DFT results

With LDA, we obtain for scandium-doped Hf₀.₅Zr₀.₅O₂ in the polar Pca2_1 phase, Sc on 6.25% of cation sites with compensating V_O on 1.56% of O sites ((001) thin film under -2% epitaxial strain, equal biaxial, one Hf₁₅Zr₁₅Sc₂O₆₃ SQS supercell, single-domain, Cartesian 1 along the longest lattice vector of the polar cell, 3 along +P with fluorite as the zero of polarization) (remark: not checked against measurements) an elastic stiffness constant C11 of 450 GPa, an elastic stiffness constant C22 of 406 GPa, an elastic stiffness constant C33 of 428 GPa, an elastic stiffness constant C23 of 159 GPa, an elastic stiffness constant C13 of 154 GPa and an elastic stiffness constant C12 of 214 GPa.

Calculations on wurtzite GaN with La on 33.3% of the cation sites ((0001) film at -3% biaxial strain, one quasi-random Ga32La16N48 cell, single domain) with PBEsol (remark: not checked against measurements) yield an elastic stiffness constant C11 of 193 GPa, an elastic stiffness constant C12 of 113 GPa, an elastic stiffness constant C13 of 96 GPa, an elastic stiffness constant C33 of 216 GPa and an elastic stiffness constant C44 of 31 GPa.

Calculations on wurtzite AlN with 4.17% Mg on the cation sublattice and 4.17% O on the anion sublattice (σ = 0, monodomain, single SQS configuration, Al₄₆Mg₂N₄₆O₂) with r²SCAN+rVV10 (remark: not checked against measurements) yield an elastic stiffness constant C11 of 394 GPa, an elastic stiffness constant C12 of 139 GPa, an elastic stiffness constant C13 of 108 GPa, an elastic stiffness constant C33 of 364 GPa and an elastic stiffness constant C44 of 118 GPa.

Calculations on calcium-doped HfO₂ in the polar Pca2_1 phase, Ca on 6.25% of cation sites with compensating V_O on 3.12% of O sites ((001) thin film under +2% epitaxial strain, equal biaxial, one Hf₃₀Ca₂O₆₂ SQS supercell, single-domain, Cartesian 1 along the longest lattice vector of the polar cell, 3 along +P with fluorite as the zero of polarization) with PBEsol (remark: not checked against measurements) yield an elastic stiffness constant C11 of 246 GPa, an elastic stiffness constant C22 of 335 GPa, an elastic stiffness constant C33 of 333 GPa, an elastic stiffness constant C23 of 103 GPa, an elastic stiffness constant C13 of 75 GPa and an elastic stiffness constant C12 of 76 GPa.

With PBEsol, we obtain for wurtzite GaN with Li on 12.5% of the cation sites and P on 12.5% of the cation sites (stress-free, one quasi-random Ga36Li6P6N48 cell, single domain) (remark: not checked against measurements) an elastic stiffness constant C11 of 270 GPa, an elastic stiffness constant C12 of 100 GPa, an elastic stiffness constant C13 of 77 GPa, an elastic stiffness constant C33 of 285 GPa and an elastic stiffness constant C44 of 76 GPa.

With r2SCAN, we obtain for Zn-W co-doped wurtzite AlN with 25% Zn and 8.33% W on the cation sites (σ = 0, monodomain, single SQS configuration, Al₃₂Zn₁₂W₄N₄₈) (remark: not checked against measurements; the gap is narrow, which makes responses unsure) an elastic stiffness constant C11 of 308 GPa, an elastic stiffness constant C12 of 120 GPa, an elastic stiffness constant C13 of 101 GPa, an elastic stiffness constant C33 of 306 GPa and an elastic stiffness constant C44 of 88 GPa.

With LDA, we obtain for Li-Hf co-doped wurtzite AlN with 4.17% Li and 8.33% Hf on the cation sites (σ = 0, monodomain, single SQS configuration, Al₄₂Hf₄Li₂N₄₈) (remark: not checked against measurements) an elastic stiffness constant C11 of 346 GPa, an elastic stiffness constant C12 of 139 GPa, an elastic stiffness constant C13 of 121 GPa, an elastic stiffness constant C33 of 296 GPa and an elastic stiffness constant C44 of 104 GPa.

Calculations on wurtzite Zn0.67Mg0.33O with Al on 8.33% of the cation sites and compensating vacancies on 4.17% of the cation sites (stress-free, one quasi-random Zn26Mg16Al4O48 cell, single domain) with r2SCAN (remark: not checked against measurements) yield an elastic stiffness constant C11 of 198 GPa, an elastic stiffness constant C12 of 111 GPa, an elastic stiffness constant C13 of 98 GPa, an elastic stiffness constant C33 of 156 GPa and an elastic stiffness constant C44 of 43 GPa.

With PBEsol, we obtain for o-ZrO₂ (Pca2₁, polar) ((101) film, -1% biaxial strain, single domain, axis 1 = long axis, axis 3 ∥ P (fluorite reference)) (remark: not checked against measurements) an elastic stiffness constant C11 of 388 GPa, an elastic stiffness constant C22 of 371 GPa, an elastic stiffness constant C33 of 364 GPa, an elastic stiffness constant C23 of 128 GPa, an elastic stiffness constant C13 of 121 GPa and an elastic stiffness constant C12 of 162 GPa.

With PBEsol, we obtain for polar orthorhombic (Pca21) ZrO2 with Zn on 3.12% of the cation sites and W on 3.12% of the cation sites (stress-free, one quasi-random Zr30ZnWO64 cell, single domain, axis 1 the long one and 3 along the polarization as counted from fluorite) (remark: not checked against measurements) an elastic stiffness constant C11 of 335 GPa, an elastic stiffness constant C22 of 360 GPa, an elastic stiffness constant C33 of 352 GPa, an elastic stiffness constant C23 of 121 GPa, an elastic stiffness constant C13 of 102 GPa and an elastic stiffness constant C12 of 132 GPa.

With HSE06, we obtain for beryllium-doped HfO₂ in the polar Pca2_1 phase, Be on 6.25% of cation sites with compensating V_O on 3.12% of O sites (cell and ions relaxed to zero stress, single Hf₃₀Be₂O₆₂ SQS cell, single-domain state, 1 along the long axis, 3 along P measured from the fluorite phase) (remark: not checked against measurements) an elastic stiffness constant C11 of 314 GPa, an elastic stiffness constant C22 of 379 GPa, an elastic stiffness constant C33 of 387 GPa, an elastic stiffness constant C23 of 125 GPa, an elastic stiffness constant C13 of 95 GPa and an elastic stiffness constant C12 of 119 GPa.

With PBEsol, we obtain for HfO₂:(Sc,F) in the polar Pca2₁ phase, 3.12% cation-site Sc and 1.56% anion-site F (cell and ions relaxed to zero stress, single Hf₃₁ScO₆₃F SQS cell, single-domain state, 1 along the long axis, 3 along P measured from the fluorite phase) (remark: not checked against measurements) an elastic stiffness constant C11 of 390 GPa, an elastic stiffness constant C22 of 395 GPa, an elastic stiffness constant C33 of 388 GPa, an elastic stiffness constant C23 of 130 GPa, an elastic stiffness constant C13 of 117 GPa and an elastic stiffness constant C12 of 152 GPa.

With PBEsol, we obtain for lanthanum-doped Hf₀.₅Zr₀.₅O₂ in the polar Pca2_1 phase, La on 12.5% of cation sites with compensating V_O on 3.12% of O sites (cell and ions relaxed to zero stress, single Hf₁₄Zr₁₄La₄O₆₂ SQS cell, single-domain state, 1 along the long axis, 3 along P measured from the fluorite phase) (remark: not checked against measurements) an elastic stiffness constant C11 of 301 GPa, an elastic stiffness constant C22 of 337 GPa, an elastic stiffness constant C33 of 356 GPa, an elastic stiffness constant C23 of 129 GPa, an elastic stiffness constant C13 of 115 GPa and an elastic stiffness constant C12 of 121 GPa.

Calculations on wurtzite Al₀.₇₅Sc₀.₂₅N doped with Ti (18.8% of cation sites), charge-compensated by cation vacancies (6.25% of cation sites) (σ = 0, monodomain, single SQS configuration, Al₂₄Sc₁₂Ti₉N₄₈) with r²SCAN+rVV10 (remark: not checked against measurements) yield an elastic stiffness constant C11 of 280 GPa, an elastic stiffness constant C12 of 156 GPa, an elastic stiffness constant C13 of 131 GPa, an elastic stiffness constant C33 of 137 GPa and an elastic stiffness constant C44 of 107 GPa.

With PBEsol, we obtain for Na-Y co-doped wurtzite ZnO with 8.33% Na and 8.33% Y on the cation sites (σ = 0, monodomain, single SQS configuration, Zn₄₀Na₄Y₄O₄₈) (remark: not checked against measurements) an elastic stiffness constant C11 of 171 GPa, an elastic stiffness constant C12 of 108 GPa, an elastic stiffness constant C13 of 96 GPa, an elastic stiffness constant C33 of 155 GPa and an elastic stiffness constant C44 of 32 GPa.

With r²SCAN+rVV10, we obtain for Mg-Ti co-doped wurtzite AlN with 4.17% Mg and 4.17% Ti on the cation sites (σ = 0, monodomain, single SQS configuration, Al₄₄Mg₂Ti₂N₄₈) (remark: not checked against measurements) an elastic stiffness constant C11 of 388 GPa, an elastic stiffness constant C12 of 141 GPa, an elastic stiffness constant C13 of 112 GPa, an elastic stiffness constant C33 of 350 GPa and an elastic stiffness constant C44 of 117 GPa.

Calculations on GaN (wurtzite), B content 16.7% of cation sites (σ = 0, monodomain, single SQS configuration, Ga₄₀B₈N₄₈) with PBEsol (remark: not checked against measurements) yield an elastic stiffness constant C11 of 387 GPa, an elastic stiffness constant C12 of 136 GPa, an elastic stiffness constant C13 of 97 GPa, an elastic stiffness constant C33 of 354 GPa and an elastic stiffness constant C44 of 103 GPa.

Calculations on polar orthorhombic (Pca21) HfO2 with Gd on 3.12% of the cation sites and Nb on 3.12% of the cation sites (stress-free, one quasi-random Hf30GdNbO64 cell, single domain, axis 1 the long one and 3 along the polarization as counted from fluorite) with HSE06 (remark: not checked against measurements) yield an elastic stiffness constant C11 of 359 GPa, an elastic stiffness constant C22 of 415 GPa, an elastic stiffness constant C33 of 405 GPa, an elastic stiffness constant C23 of 131 GPa, an elastic stiffness constant C13 of 101 GPa and an elastic stiffness constant C12 of 137 GPa.

With HSE06, we obtain for polar orthorhombic (Pca21) Hf0.5Zr0.5O2 with Ti on 18.8% of the cation sites (stress-free, one quasi-random Hf13Zr13Ti6O64 cell, single domain, axis 1 the long one and 3 along the polarization as counted from fluorite) (remark: not checked against measurements) an elastic stiffness constant C11 of 111 GPa, an elastic stiffness constant C22 of 348 GPa, an elastic stiffness constant C33 of 338 GPa, an elastic stiffness constant C23 of 99 GPa, an elastic stiffness constant C13 of -3 GPa and an elastic stiffness constant C12 of 43 GPa.

With r2SCAN, we obtain for neodymium-doped HfO₂ in the polar Pca2_1 phase, Nd on 18.8% of cation sites with compensating V_O on 4.69% of O sites (cell and ions relaxed to zero stress, single Hf₂₆Nd₆O₆₁ SQS cell, single-domain state, 1 along the long axis, 3 along P measured from the fluorite phase) (remark: not checked against measurements; the polar phase is strongly distorted) an elastic stiffness constant C11 of 338 GPa, an elastic stiffness constant C22 of 360 GPa, an elastic stiffness constant C33 of 360 GPa, an elastic stiffness constant C23 of 131 GPa, an elastic stiffness constant C13 of 113 GPa and an elastic stiffness constant C12 of 128 GPa.

Calculations on Ca-Ti co-doped wurtzite GaN with 25% Ca and 25% Ti on the cation sites (σ = 0, monodomain, single SQS configuration, Ga₂₄Ca₁₂Ti₁₂N₄₈) with r2SCAN (remark: not checked against measurements) yield an elastic stiffness constant C11 of 227 GPa, an elastic stiffness constant C12 of 122 GPa, an elastic stiffness constant C13 of 109 GPa, an elastic stiffness constant C33 of 194 GPa and an elastic stiffness constant C44 of 64 GPa.

With LDA, we obtain for Sr-Ge co-doped wurtzite GaN with 8.33% Sr and 8.33% Ge on the cation sites (σ = 0, monodomain, single SQS configuration, Ga₄₀Sr₄Ge₄N₄₈) (remark: not checked against measurements; the atoms moved further after the cell was relaxed, which leaves some stress) an elastic stiffness constant C11 of 303 GPa, an elastic stiffness constant C12 of 125 GPa, an elastic stiffness constant C13 of 101 GPa, an elastic stiffness constant C33 of 325 GPa and an elastic stiffness constant C44 of 80 GPa.

With LDA, we obtain for wurtzite Al0.67Sc0.33N with Y on 4.17% of the cation sites (stress-free, one quasi-random Al30Sc16Y2N48 cell, single domain) (remark: not checked against measurements) an elastic stiffness constant C11 of 297 GPa, an elastic stiffness constant C12 of 160 GPa, an elastic stiffness constant C13 of 140 GPa, an elastic stiffness constant C33 of 175 GPa and an elastic stiffness constant C44 of 101 GPa.

With r²SCAN+rVV10, we obtain for polar orthorhombic (Pca2_1) Hf₀.₅Zr₀.₅O₂, Mo on 12.5% of cation sites, compensating cation vacancies on 6.25% of cation sites (cell and ions relaxed to zero stress, single Zr₁₄Hf₁₂Mo₄O₆₄ SQS cell, single-domain state, 1 along the long axis, 3 along P measured from the fluorite phase) (remark: not checked against measurements) an elastic stiffness constant C11 of 195 GPa, an elastic stiffness constant C22 of 287 GPa, an elastic stiffness constant C33 of 287 GPa, an elastic stiffness constant C23 of 108 GPa, an elastic stiffness constant C13 of 56 GPa and an elastic stiffness constant C12 of 93 GPa.

Calculations on polar orthorhombic (Pca21) ZrO2 with uncompensated vacancies on 1.56% of the O sites ((001) film at 0% biaxial strain, Zr32O63 cell, single domain, axis 1 the long one and 3 along the polarization as counted from fluorite) with r2SCAN (remark: not checked against measurements) yield an elastic stiffness constant C11 of 355 GPa, an elastic stiffness constant C22 of 380 GPa, an elastic stiffness constant C33 of 363 GPa, an elastic stiffness constant C23 of 122 GPa, an elastic stiffness constant C13 of 103 GPa and an elastic stiffness constant C12 of 138 GPa.

Calculations on Ga/Ta co-substituted Pca2₁ ZrO₂ (Ga on 6.25% of cation sites, Ta on 6.25% of cation sites) (cell and ions relaxed to zero stress, single Zr₂₈Ga₂Ta₂O₆₄ SQS cell, single-domain state, 1 along the long axis, 3 along P measured from the fluorite phase) with PBEsol (remark: not checked against measurements) yield an elastic stiffness constant C11 of 321 GPa, an elastic stiffness constant C22 of 360 GPa, an elastic stiffness constant C33 of 365 GPa, an elastic stiffness constant C23 of 123 GPa, an elastic stiffness constant C13 of 97 GPa and an elastic stiffness constant C12 of 123 GPa.

With HSE06, we obtain for polar orthorhombic (Pca21) ZrO2 with Te on 3.12% of the cation sites (stress-free, one quasi-random Zr31TeO64 cell, single domain, axis 1 the long one and 3 along the polarization as counted from fluorite) (remark: not checked against measurements) an elastic stiffness constant C11 of 344 GPa, an elastic stiffness constant C22 of 390 GPa, an elastic stiffness constant C33 of 384 GPa, an elastic stiffness constant C23 of 126 GPa, an elastic stiffness constant C13 of 99 GPa and an elastic stiffness constant C12 of 133 GPa.

With LDA, we obtain for Be-Si co-doped wurtzite AlN with 16.7% Be and 16.7% Si on the cation sites (σ = 0, monodomain, single SQS configuration, Al₃₂Be₈Si₈N₄₈) (remark: not checked against measurements) an elastic stiffness constant C11 of 395 GPa, an elastic stiffness constant C12 of 132 GPa, an elastic stiffness constant C13 of 109 GPa, an elastic stiffness constant C33 of 380 GPa and an elastic stiffness constant C44 of 120 GPa.

Calculations on Ca-Hf co-doped wurtzite AlN with 8.33% Ca and 8.33% Hf on the cation sites ((0001) monodomain film, in-plane biaxial strain +2%, a single quasi-random Al₄₀Ca₄Hf₄N₄₈ configuration) with r2SCAN (remark: not checked against measurements) yield an elastic stiffness constant C11 of 304 GPa, an elastic stiffness constant C12 of 116 GPa, an elastic stiffness constant C13 of 111 GPa, an elastic stiffness constant C33 of 244 GPa and an elastic stiffness constant C44 of 111 GPa.

With PBEsol, we obtain for GaN (wurtzite), Lu content 25% of cation sites (σ = 0, monodomain, single SQS configuration, Ga₃₆Lu₁₂N₄₈) (remark: not checked against measurements) an elastic stiffness constant C11 of 266 GPa, an elastic stiffness constant C12 of 129 GPa, an elastic stiffness constant C13 of 113 GPa, an elastic stiffness constant C33 of 246 GPa and an elastic stiffness constant C44 of 72 GPa.

With r2SCAN, we obtain for calcium-doped ZrO₂ in the polar Pca2_1 phase, Ca on 3.12% of cation sites with compensating V_O on 1.56% of O sites ((001) thin film under 0% epitaxial strain, equal biaxial, one Zr₃₁CaO₆₃ SQS supercell, single-domain, Cartesian 1 along the longest lattice vector of the polar cell, 3 along +P with fluorite as the zero of polarization) (remark: not checked against measurements) an elastic stiffness constant C11 of 342 GPa, an elastic stiffness constant C22 of 373 GPa, an elastic stiffness constant C33 of 373 GPa, an elastic stiffness constant C23 of 125 GPa, an elastic stiffness constant C13 of 105 GPa and an elastic stiffness constant C12 of 134 GPa.

Calculations on Sr-Hf co-doped wurtzite GaN with 12.5% Sr and 12.5% Hf on the cation sites (σ = 0, monodomain, single SQS configuration, Ga₃₆Sr₆Hf₆N₄₈) with r²SCAN+rVV10 (remark: not checked against measurements) yield an elastic stiffness constant C11 of 251 GPa, an elastic stiffness constant C12 of 123 GPa, an elastic stiffness constant C13 of 105 GPa, an elastic stiffness constant C33 of 259 GPa and an elastic stiffness constant C44 of 66 GPa.